otherwise hydrogen-covered germanium (110) surface, reaction SiH2Br2(g) → SiH2Br* + Br* (dissociative adsorption) at two bonded surface atoms (bare Ge and bare Ge), 1.36 nm² cell by HSE06-D3(BJ)//r2SCAN+rVV10 with a ωB97M-V cluster correction (remark: r2SCAN+rVV10 missed its lab check on barriers) => activation barrier (from the adsorbed state) 0.36 eV, transition-state energy (relative to the separated reactants) -0.20 eV, reverse barrier 1.81 eV, overall barrier (largest rise from any state to a later one) 0.36 eV
HfSSe-on-HfS2 bilayer, AbC AbC stacked, with the HfSSe layer ordered Se-Hf-S upward, sites lettered from the bottom, anions in capitals, strained to a common lattice by HSE06 on r2SCAN+rVV10 geometries (remark: not checked against measurements) => valence band maximum relative to the vacuum above (at Γ) -6.275 eV, share of the valence band maximum on layer 1 from the bottom 0.00 %, share of the valence band maximum on layer 2 from the bottom 100 %, conduction band minimum relative to the vacuum above (at M) -4.901 eV, share of the conduction band minimum on layer 1 from the bottom 76 %, share of the conduction band minimum on layer 2 from the bottom 24 %
bare θ-TaN(0001), ending in Ta, ordered monolayer of the carboxylic acid C7H6O2 (R-COOH → RCOO* + ½ H2, R = phenyl), 4.48 molecules per nm², 2 per cell by BEEF-vdW on rev-vdW-DF2 geometries (remark: this kind of calculation missed its lab check; such changes were mostly too negative; a carboxylate has bent over, and binds through its carbon too; a packing with broken molecules is lower, so the layer may not last) => change in work function on coating -1.57 eV
elementary step Al(CH3)3* → Al(CH3)2* + CH3* on Mo(321) in the presence of 7.2 preadsorbed CH3 per nm², 1.11 nm² cell by harmonic transition-state theory on rev-vdW-DF2 (remark: this method missed its lab check on clean surfaces' barriers; the saddle has no imaginary mode on a rigid slab; the layer rearranges into a higher form than its reference, and a lower one may exist; the search may have missed a lower arrangement of the layer; may be too fast, as any rise to the separated fragments isn't counted) => log10 of the reaction probability per collision from the gas (300 °C, if the layer doesn't block it) -9.4
alpha-Al2O3 (R-3c, no. 167), (Cu(i) + La(Al)) complex, charge +1, atom: Al with 6 O at 1.81 to 2.11 Å and 1 Cu at 2.17 Å, 2.2 Å from the defect by r²SCAN => Bader charge of Al (ground state) 2.49 e, change in the Bader charge of Al (from the perfect crystal) -0.03 e
a free-standing (100) film of 6 cation layers cut from polar orthorhombic (Pca21) Hf0.5Zr0.5O2, polar axis c, Hf and Zr in alternate planes, with 2 HCl taken up on each face per 26 Å² cell by LDA on r2SCAN+rVV10 geometries (remark: not checked against measurements; the bare film is only metastable) => energy change from the bare film (per HCl taken up, negative if favorable) -1.755 eV
tungsten film growth reaction WCl6(g) + 3 HCOOH(g) → W(s) + 3 CO2(g) + 6 HCl(g) by RPBE//rev-vdW-DF2 (remark: this method missed its lab check, putting depositions too far uphill) => electronic reaction energy 0.40 eV, reaction free energy with each gas at 1 bar (200 °C) -3.31 eV, reaction free energy with each gas at 1 bar (300 °C) -3.97 eV, reaction free energy with each gas at 1 bar (400 °C) -4.62 eV
missing O atom with added Cl near the SiO2/Si(001) interface (model 2), 0.8 Å into the Si from interface 1 by TASK (remark: one site in one model; the passivant doesn't stay bonded at the defect; the same calculation in HSE06 missed its lab check) => transition level above valence band of Si (+1/-1) 0.49 eV
baddeleyite-type HfO2, (F(O) + Ca(Hf)) complex, charge 0, spin 1/2, on the O site with 3 Hf at a mean 2.08 Å, about C1 symmetry, nucleus: O with 1 O at 2.13 Å and 4 Hf at 2.21 to 2.34 Å, 2.13 Å from the atom with the most spin by r2SCAN on HSE06 geometries (remark: this charge is never the stable one) => quadrupole coupling eQVzz/h of ¹⁷O -5.58 MHz, net spin on the atom (in its Voronoi cell) 0.354 electrons
amorphous In-Ga mixed oxide with a molar In-to-Ga ratio of 3:1, Ga atom (bonded to 4 O; to 5 O without the defect; 2.41 Å from the defect) at an O vacancy (charge +2; the missing O was bonded to 2 In and 2 Ga; nearest metals Ga at 2.3 Å, In at 2.3 Å, Ga at 2.4 Å, In at 2.6 Å and Ga at 3.4 Å) by r²SCAN (remark: not checked against measurements; a learned potential made the glass; includes a lasting rearrangement of the glass; without the cell's charged background, about 0.2 eV higher per unit of positive charge; with the core hole its sign may differ) => initial-state Ga 1s binding-energy shift (relative to its element's mean in the defect-free film) 0.53 eV, initial-state Ga 1s binding-energy shift (relative to the same atom without the defect) 0.27 eV
Mg3CdTe4 (P-43m), Ru on Cd's site, an ordered alloy, with the pure elements as reservoirs by rev-vdW-DF2 with HSE06 band edges (remark: not checked against measurements) => formation energy with Fermi level in mid gap 3.64 eV, most stable charge with Fermi level in mid gap 0.00 e
silanol-terminated SiO2 (α-cristobalite, (101) face) with 4.9 single ≡Si–OH sites per nm², S atom (in C8H19MoN2S; bonded to H and Mo; accepting an H bond from O) of the adsorbed product of the step O-Mo(NtBu)2(NMe2)* + H2S → O-Mo(NtBu)2(SH)* + HNMe2 (earlier: Mo(NtBu)2(NMe2)2 binds at O-H and loses NMe2 as HNMe2), coverage 0.61 per nm² by PBEsol ΔSCF on r2SCAN+rVV10 geometries (remark: not checked against measurements; the product may have lower forms) => core-level S 2p3/2 binding-energy shift (relative to S bonded to 2 H in gaseous H2S) -2.03 eV
Si/Ti-terminated TiSi(210) with C at the transition state for inward diffusion, axes b < c < a, 1.0 C atoms/nm², between its most stable site up to 2.15 Å deep and that 2.15 to 4.3 Å deep by rev-vdW-DF2 => height of C above the clean surface's top atoms -3.05 Å, distance from C to the nearest Ti 1.92 Å, distance from C to the nearest Si 1.95 Å, Bader charge of C -1.87 e
rutile GeO2, (Si(Ge) + As(Ge)) complex, charge 0, spin 1/2, about C2v symmetry, nucleus: As with 6 O at 1.94 to 1.95 Å, part of the defect and with the most spin by HSE (remark: this charge is never the stable one; the isotropic part lacks core polarization; in a test radical the isotropic part was over 25% off the all-electron value) => principal ⁷⁵As hyperfine value (smallest in size) 8179 MHz, principal ⁷⁵As hyperfine value (middle in size) 8188 MHz, principal ⁷⁵As hyperfine value (largest in size) 8192 MHz
zircon-type HfSiO4, (Y(Hf) + La(Hf)) complex, in its lowest form at each charge by HSE (remark: the supercell may bias an open shell's anisotropy; not checked against measurements) => slope of the formation energy with tensile biaxial strain in the (001) plane (charge 0) -434 meV/%, slope of the formation energy with tensile strain under uniaxial stress along [100] (charge 0, minimum over orientations) -208 meV/%, slope of the formation energy with tensile strain under uniaxial stress along [100] (charge 0, maximum over orientations) -206 meV/%
RhAl (Pm-3m), dissolved V, rich limits set by the pure elements or spontaneous vacancies, ignoring other compounds by optB86b-vdW on r2SCAN geometries (remark: the same calculation in r2SCAN missed its lab check) => equilibrium activation energy of diffusion by Al vacancies, from its most stable site (Rh-rich) 2.68 eV, equilibrium activation energy of diffusion by Al vacancies, from its most stable site (Al-rich) 5.73 eV